Crystal	Symmetry	Case	Functional	Remark	Result
gas-phase dissociative ionization e⁻ + GeMe(NH2) → Ge(NH2)⁺ + CH3 + 2 e⁻	-	-	CCSD(T)//ωB97X-D3(BJ)	not checked against measurements	thermochemical threshold at 0 K 9.59 eV
unimolecular gas-phase decomposition of RhH(CO)3 to RhH(CO)2 + CO	-	-	r²SCAN-D4//ωB97X-D3(BJ)	not checked against measurements	bond dissociation energy (BDE) at 0 K 1.68 eV
single La interstitial in amorphous sp² BN	-	EF = (E_VBM + E_CBM)/2	r²SCAN+rVV10 on r²SCAN geometries	not checked against measurements; the glass is a bond-switching model	lowest-energy charge state 1 e
B/P co-doped amorphous silica (3 B and 2 P per 14 Si, Si28B6P4O75 supercell)	-	reaction P=O + NH3 → P(NH2)-OH of one molecule with one P=O bond, at one 1.45 Å bond picked for a low transition state, with the attacked P bonded to O at 1.45, O at 1.56, O at 1.57 and O at 1.58 Å, and the double bond's O to P at 1.45 Å, the 1st of 2 such	transition-state theory on r²SCAN+rVV10	not checked against measurements; the glass is a bond-switching model; no tunnelling or back reaction	log10 prefactor (s⁻¹, incl. ZPE term, 900 °C) 11.2
a-In–Ga–Zn–O with cation ratio In:Ga:Zn = 4:1:1	-	In atom (bonded to 5 O at 2.08 to 2.23 Å), non-defective cell, melt-quench realization 1	r2SCAN	such values missed their lab check, which had only other elements; a learned potential made the glass	¹¹⁵In NQCC (C_Q) 266 MHz; EFG tensor asymmetry 0.36
beta-Si3N4	P63/m	O on N's site next to Si on N's site, charge 0, on the N site with 3 Si at 1.73 to 1.74 Å	r2SCAN	-	q_Bader(Si) for one atom 1.0 Å from the defect center 0.92 e; q_Bader(Si) for one atom 1.3 Å from the defect center 1.68 e; q_Bader(Si) for one atom 2.2 Å from the defect center 1.82 e; q_Bader(Si) for one atom 2.3 Å from the defect center 3.04 e; q_Bader(N) for one atom 2.6 Å from the defect center -2.31 e; q_Bader(N) for one atom 2.7 Å from the defect center -2.31 e
c-C(CH3)CHC(CH3)OSiO/Rh(111)	-	-	rev-vdW-DF2	-	nearest surface Rh distance from adsorbate Si 2.26 Å; max. C-C bond length (adsorbate) 1.49 Å; largest C-O bond length inside the adsorbate 1.32 Å; length of the O–Si bond in the adsorbed state 1.77 Å
H-terminated Si(001)-(2×1) stepped surface whose SB step edges are rebonded	-	reaction Si2H6(g) + H* → Si2H5* + H2(g) (exchange with a surface group; the molecule's Si atom gives one of its own H atoms to the leaving group, and takes the surface's) at a surface Si atom that is rebonded to a step, in-plane supercell area 4.73 nm²	r²SCAN+rVV10	not checked against measurements	energy of adsorption before reaction, with negative values for bound states -0.37 eV; reaction energy with both reactants and products at infinite separation -0.30 eV; energy of the adsorbed products relative to the separated reactants, before desorption -0.36 eV; desorption energy of the gaseous product 0.06 eV
O vacancy capturing one H in amorphous In-Zn-O (In:Zn = 5:1)	-	H attached to In (1.81 Å) and a second In (2.00 Å), 2.56 Å from the closest O, charge state q = -1	r2SCAN	a learned potential made the glass; this method's wavenumbers just missed their lab check	highest harmonic vibrational frequency of H 1602 cm-1; Bader charge on H -0.44 e
alpha-gallia	-	point defect P_O, atoms exchanged with reservoirs of the pure elements	r²SCAN with HSE06 band edges	an unsure finite-size correction; not checked against measurements	formation energy with the Fermi level at midgap 4.94 eV; stable charge state q at midgap EF 5 e
CrB-type ZrAl	Cmcm	r2SCAN-relaxed structure, a < c < b	HSE06	-	average Fermi velocity 6.37 ×10⁵ m/s
intermediate in the aqueous oxidation of the Si-Si bond of Si(OSiH3)(SiH3)2-SiH3 (a cluster model of silicon under its native oxide) by peracetic acid	-	3 further explicit waters, etchant at 1 mol/L, multistep oxidation; at this point: adduct	B3LYP-D4/C-PCM	-	length of the Si–Si bond to the leaving group 2.354 Å
cubic zinc-blende Al0.67Sc0.33N with 16.7% of the cations substituted by Gd	-	zero stress, one Al24Sc16Gd8N48 special quasirandom structure (SQS)	r2SCAN	not checked against measurements	a-axis lattice constant 4.692 Å
SiCl(CH3)2* fragmentation step giving SiClCH3* + CH3* on an Co(0001) slab	-	-	r²SCAN+rVV10//rev-vdW-DF2	the same calculation in rev-vdW-DF2 missed its lab check	activation barrier relative to the adsorbed reactant 0.53 eV
Ga dangling bond back-bonded to three N atoms near the HfO2/GaN(0001) interface	-	0.7 Å into the GaN from interface 1, the Ga face, (0001), of GaN against HfO2, total charge 0, reaction: Ga• + H2 → Ga-H + H	RPBE	one path at one site in one model; the end was held apart, and is no minimum; the released atom ends up bonded, not free; not checked against measurements	energy change from the isolated neutral dangling bond and gaseous H2 to the final state 1.56 eV
CrB-type vanadium monoboride	-	-	r²SCAN+rVV10//rev-vdW-DF2	not checked against measurements	ΔfG at T = 200 °C within the harmonic approximation -0.901 eV atom⁻¹; ΔfG at T = 300 °C within the harmonic approximation -0.894 eV atom⁻¹; ΔfG at T = 400 °C within the harmonic approximation -0.887 eV atom⁻¹